Calculated properties

Crystal & Space group & System & Functional & Remark & Result \\
\hline
nickel selenide & P-3m1, no. 164 & 2D slab, 2 layers & r²SCAN+rVV10 & - & cleavage energy 0.41 J/m² \\
Fr2PtH4 & I4/mmm & neutral Fr vacancy, 28-atom cell, from the pure elements & r²SCAN+rVV10 & - & formation energy 4.13 eV \\
FrLi$_2$As & - & (010) slab, about 14 Å thick (on the ordered crystal's own axes), with In for the outermost Li & HSEsol & - & computed band gap 1.01 eV \\
ZrCo2Ni4 & I4/mmm & - & PET-OMat-S (machine-learned potential) & - & lowest optical phonon at the zone centre (negative if imaginary) 126.0 cm⁻¹ \\
FeNi5 & Cmmm & - & MEAM (force field) & - & lowest optical phonon at the zone centre (negative if imaginary) 170.3 cm⁻¹ \\
Sn$_3$SiS$_4$Te$_4$ & P1, no. 1 & - & LAK & - & computed band gap 1.53 eV \\
NiPt & C2/m & Zn substituting for Ni (next to 4 Ni and 8 Pt), 1 in 16 & HSE & doubtful: it includes the strain energy of another functional's geometry & substitution energy -1.38 eV \\
LaPt4Ga6 & P-6m2 & - & r²SCAN & - & formation energy -0.84 eV per atom \\
RhPd$_4$ & R-3m, no. 166 & - & GGA-PBEsol & - & density of states within about 0.4 eV of the Fermi level 1.669 states/eV per atom \\
MgHg$_2$STe$_2$ & Cm, no. 8 & neutral antisite mercury on the magnesium sublattice (Hg$_\text{Mg}$), 36-atom cell, from the pure elements & r²SCAN & - & formation energy 1.98 eV \\
Ba$_2$Pd$_6$AlB & C2/m, no. 12 & neutral barium interstitial (Ba$_\text{i}$), 30-atom cell & HSE & - & density of states within about 0.4 eV of the Fermi level 0.298 states/eV per atom \\
Ga$_6$AlN$_3$P$_4$ & R3m, no. 160 & neutral antisite aluminum on the gallium sublattice (Al$_\text{Ga}$) (site 2 of 6), 42-atom cell & r²SCAN & - & mean outward shift of the defect site's first shell of neighbours 0.004 Å; largest shift of a host atom 0.013 Å \\